According to vdW-DF2, a (110)-oriented surface of Ag3La5 (P4/mmm, tetragonal) (thickness t = 13.3 Å) has a density of states within about 0.2 eV of the Fermi energy of 1.255 states/eV per atom.

According to DFT (LDA), Sb3GaSe6 (Cmc21) has a theoretical largest gap near EF of 0.416 eV and a theoretical HOMO-LUMO energy gap ΔEHL of 0.416 eV.

According to DFT (LDA), a (110)-oriented surface of inverse Heusler CoFe2Si (thickness t = 7.8 Å) (remark: doubtful) has a density of states within about 0.2 eV of the Fermi energy of 0.800 states/eV per atom and a spin polarization near the Fermi level of -24.48 %.

According to vdW-DF2, Nb substituting for In (site 2 of 2) in monoclinic InVO4 (C2/m) (1 in 4) (remark: doubtful: it includes the strain energy of another functional's geometry) has a substitution energy of -2.85 eV.

At the r2SCAN+D3(BJ)-ATM level, V substituting for Cu in wurtzite-stannite Cu2ZnGeS4 (Pmn21) (1 in 8) shows a net spin magnetisation per cell of 3.926 μB and a maximum site-projected spin moment of 2.474 μB.

According to r2SCAN+D3(BJ)-ATM, a (100)-oriented surface of TaZrAlO6 (P4_2nm, tetragonal) (thickness t = 4.7 Å) has a surface energy σ of 1.41 J/m².

According to DFT (PBEsol), PtCo2Fe (P4mm, tetragonal) has an elastic stiffness c12 of 101.0 GPa, an elastic stiffness c13 of 191.4 GPa, an elastic stiffness c33 of 306.3 GPa, an elastic stiffness c44 of 130.1 GPa, a maximum site-projected spin moment of 2.723 μB and a Poisson's ratio (Hill) of 0.306.

According to r2SCAN+rVV10, a (100)-oriented surface of Nb2CaSrO6 (I-42m, tetragonal) (thickness t = 5.6 Å) has a work function Φ of 2.86 eV.

According to DFT (r2SCAN), the point defect Hg(Ag) in AgMg3Ca2 (P6_3/mmc, hexagonal) (1 in every 6 substituted) has a density of states within about 0.4 eV of the Fermi energy of 0.576 states/eV per atom.

At the r2SCAN+SOC level, the neutral point defect Pt(Nb) in PtRu2Nb (P4/mmm, tetragonal) (32-atom host supercell, chemical potentials taken from the elemental phases) (remark: doubtful: it includes the strain energy of another functional's geometry) shows a formation energy E_f of 2.59 eV.

According to DFT (PBEsol), the neutral point defect Vac(As) in BaAs2Te2Se6 (P-1, triclinic) (33-atom host supercell, chemical potentials taken from the elemental phases) (remark: doubtful) has a formation energy E_f of 0.99 eV.

According to hybrid DFT (HSE06), a (11-20)-oriented surface of Ca2RaAs2 (P-3m1, trigonal) (thickness t = 4.9 Å) has an ionization potential of 3.75 eV.

According to hybrid DFT (HSE06), a (11-20)-oriented surface of Ge3SeTe2 (P3m1, trigonal) (thickness t = 4.1 Å) has a theoretical direct gap Eg,dir of 1.515 eV.

At the HSE12s level, HfFe4Ge2 (P42/mnm) shows a magnetic moment of 1.67 Bohr magnetons per atom.

According to DFT (r2SCAN), Pt3PdSi4 (Pm, monoclinic) has a D_calc of 11.13 g/cc, an average nearest-neighbor distance ⟨dNN⟩ of 2.419 Å, a lattice parameter a of 5.594 Å, a b of 3.590 Å, a lattice constant c of 5.975 Å and a lattice angle β of the conventional cell of 90.11 °.

At the DFT (PBEsol) level, a neutral H interstitial in RbNaPtF6 (P312) (27-atom cell) shows a net spin magnetisation per cell of 1 μB and a maximum site-projected spin moment of 0.408 μB.